DFT results

Formula	Space group	Case	Method	Remark	Result
monoclinic lanthanum orthoantimonate (LaSbO4)	C2/c	substitutional Ba impurity at the La site (Ba_La), 1-in-8 replacement	r2SCAN+rVV10	-	net spin moment of the cell 1 μB; largest spin moment on one atom 0.283 μB
monoclinic CaHOAt	C2/m	substitutional Te impurity at the At site (Te_At), 1-in-8 replacement	DFT-PBEsol	doubtful	net spin moment of the cell 0.236 μB; largest spin moment on one atom 0.054 μB
rhombohedral YSc5InN7	R3m	neutral vacant Sc site (Va_Sc) (site 4 of 5), supercell of 42 atoms	DFT (LDA)	doubtful: the moment doesn't fit the electron count, so bands are partly filled on this k-mesh	net spin moment of the cell 0.875 μB; largest spin moment on one atom 0.084 μB
orthorhombic Cu2ZnGeS2Se2	Fmm2	neutral Cu antisite on the S site (Cu_S), supercell of 40 atoms	DFT (LDA)	doubtful	net spin moment of the cell 0.000 μB; largest spin moment on one atom 0.000 μB
monoclinic zirconium germanate (ZrGeO4)	C2/c	substitutional Sc impurity at the Zr site (Sc_Zr), 1-in-4 replacement	DFT-r2SCAN	-	net spin moment of the cell 0.999 μB; largest spin moment on one atom 0.084 μB
rhombohedral Zn3Si3WO12	R3	substitutional Li impurity at the Zn site (Li_Zn), 1-in-6 replacement	DFT-PBEsol	-	net spin moment of the cell 1 μB; largest spin moment on one atom 0.231 μB
tetragonal Y2VPO8	I-4m2	substitutional Ge impurity at the P site (Ge_P), 1-in-4 replacement	DFT-r2SCAN	-	net spin moment of the cell 1 μB; largest spin moment on one atom 0.151 μB
tetragonal Mg2CuAlSe4	I-42m	substitutional Fe impurity at the Mg site (Fe_Mg), 1-in-8 replacement	DFT-PBEsol	-	net spin moment of the cell 3.999 μB; largest spin moment on one atom 3.173 μB
monoclinic ordered W0.75Mo0.25S0.5Se1.5	Cm	neutral S antisite on the W site (S_W) (next to 6 Se), supercell of 24 atoms	r2SCAN+D3(BJ)	doubtful	net spin moment of the cell 0.167 μB; largest spin moment on one atom 0.074 μB
CrMnO4	Cmcm	Fe substituting for Cr, 1 in 6	DFT-r2SCAN	not the ground state	net spin moment of the cell 32 μB; largest spin moment on one atom 3.702 μB
tetragonal ZnAl2GeN4	I-42m	substitutional Ag impurity at the Zn site (Ag_Zn), 1-in-5 replacement	DFT (LDA)	-	net spin moment of the cell 0.985 μB; largest spin moment on one atom 0.235 μB
CaTa4O11	P6322	P substituting for O (site 3 of 3), 1 in 22	DFT-PBEsol	-	net spin moment of the cell 1 μB; largest spin moment on one atom 0.487 μB
tetragonal VCoPt14	P4/mmm	neutral vacant Pt site (Va_Pt) (site 2 of 5), supercell of 32 atoms	DFT-r2SCAN	doubtful	net spin moment of the cell 10.55 μB
tetragonal Ba8AgAs5	I-4	substitutional Ge impurity at the As site (Ge_As) (site 1 of 2), 10% Ge-doped	DFT-PBEsol	-	net spin moment of the cell 1 μB
cubic aluminum nitride (AlN)	F-43m	substitutional Au impurity at the Al site (Au_Al), 1-in-16 replacement	PBEsol+D3(BJ)	-	net spin moment of the cell 2 μB; largest spin moment on one atom 0.511 μB
trigonal CsFeMo2O8	P-3m1	neutral vacant Mo site (Va_Mo), supercell of 36 atoms	DFT-PBEsol	not the ground state; doubtful	net spin moment of the cell 15 μB